First-principles data

At the RPBE on r²SCAN geometries level, La_Ta in a-TaN (averaged over sites) (remark: not checked against measurements; a learned potential made the glass; some hops differ from the host atom's; other atoms move most in some hops; some hops don't start from their lowest state; sites were chosen for an easy hop of the host's atom) shows a vacancy-mechanism activation energy referenced to Ta self-diffusion, ΔE_m − E_b with E_b positive for attraction of -3.24 eV. According to PBEsol on r²SCAN geometries, Ag_Ta in a-TaB2 (averaged over sites) (remark: not checked against measurements; a learned potential made the glass; some hops end in hardly any well; some hops differ from the host atom's; sites were chosen for an easy hop of the host's atom) has a vacancy-mechanism activation energy referenced to Ta self-diffusion, ΔE_m − E_b with E_b positive for attraction of -1.99 eV.